First-principles data

With PET-MAD-S 1.6 (machine-learned potential), we obtain for H2InPO5(100) surface (P-1) (10.4 Å thin film) a surface energy of 1.05 J/m².
With r²SCAN, we obtain for a V_C^{×} center in anti-CdCl2-type Y2C (simulation box of 36 atoms) a density of states within about 0.4 eV of the Fermi level of 0.743 states/eV per atom.